First-principles data

HSE gives In7P3As4 (space group R3m) a conduction-band effective mass of 0.04 m_0. rMS-RPBEl predicts that trigonal KGaPH (space group P3m1, #156) has a conduction-band effective mass of 0.16 m_0. GGA-PBEsol predicts that tetragonal CsKH<sub>2</sub>Cl<sub>4</sub> (space group I422, #97) has a conduction-band effective mass of 0.43 m_0. GGA-PBEsol predicts that SrMgTi2O6 (space group Fm-3m) has a conduction-band effective mass of 0.55 m_0. GGA-PBEsol gives LaYNb2O8 (space group I-4) (remark: doubtful) a conduction-band effective mass of 2.92 m_0. TM gives monoclinic YAgPb<sub>2</sub>S<sub>4</sub> (space group P2/m, #10) (remark: doubtful) a conduction-band effective mass of 0.38 m_0. r²SCAN predicts that BeCd3TeS3 (space group R3m) has a conduction-band effective mass of 0.19 m_0. r²SCAN gives trigonal Ba<sub>2</sub>CaTe<sub>3</sub> (space group P-3m1, #164) a conduction-band effective mass of 0.38 m_0. GGA-PBEsol gives tetragonal YScNb<sub>2</sub>O<sub>8</sub> (space group I-4, #82) a conduction-band effective mass of 3.55 m_0. r²SCAN gives Ga2Hf2O7 (space group C2/m) a conduction-band effective mass of 0.43 m_0. MS2 predicts that trigonal KTlO<sub>2</sub> (space group P-3m1, #164) has a conduction-band effective mass of 0.31 m_0. rVV10 gives trigonal Hf<sub>3</sub>SSe<sub>5</sub> (space group P3m1, #156) a conduction-band effective mass of 0.49 m_0.